First-principles data

Neutral antisite sulfur on the molybdenum sublattice (site 1 of 2) in TiMo2PtS8 in P3m1 (36-atom cell) was studied in DFT (PBE), where its density of states within about 0.4 eV of the Fermi level equals 0.407 states/eV per atom.
A silicon-for-hafnium substitution in HfO2 in P42/nmc (under +3% of biaxial strain in the (001) plane, 6.25% Si) was studied in DFT (PBEsol), where its lattice constant a equals 3.659 Å, its lattice constant c equals 5.063 Å, its mean distance from the doped site to its 4 nearest neighbours equals 1.680 Å and its change in volume per atom equals -0.297 %.
A neutral nitrogen vacancy defect (site 1 of 2) in β-Si3N4 in P63/m (28-atom cell, N-rich) was studied in DFT (PBEsol) (remark: doubtful), where its formation energy equals 5.84 eV.
Within CHGNet 0.3.0 (machine-learned potential), the (100) facet of FeB-type TiSi in Pnma (6.5 Å film) is found to have a surface energy of 1.59 J/m².
Within r2SCAN meta-GGA, the (100) facet of GeTiO4 in P-421m (9.1 Å film) is found to have an electron affinity of 5.72 eV.
A bromine-for-tellurium substitution (site 2 of 2) in mitrofanovite Pt3Te4 (1 in 16) was studied in DFT-LDA (remark: doubtful: it includes the strain energy of another functional's geometry), where its substitution energy equals -0.04 eV.
The (110) facet of cubic AlP (3.9 Å film) was studied in DFT (PBEsol), where its electron affinity equals 3.83 eV.
A 2D sheet of Cr2Si2Te5S was studied in DFT-LDA, where its largest spin moment on one atom equals 3.499 μB.
Within rev-vdW-DF2, the (001) facet of MnAs in Pnma (11.9 Å film) is found to have a net magnetic moment of 0.96 μB per atom.
Within DFT-LDA, a 2D sheet of SnSiS2Te2 in Pm (2 layers) is found to have a density of states within about 0.2 eV of the Fermi level of 0.378 states/eV per atom.
Within DFT (PBE), the (100) surface of VReSi4 in C2/m (7.7 Å film) is found to have a density of states within about 0.2 eV of the Fermi level of 0.688 states/eV per atom.
Within PBE+D3(BJ), neutral antisite sulfur on the selenium sublattice (site 7 of 7) in W3MoSSe7 in P3m1 (36-atom cell) is found to have a mean outward shift of the defect site's first shell of neighbours of -0.036 Å and a largest shift of a host atom of 0.036 Å.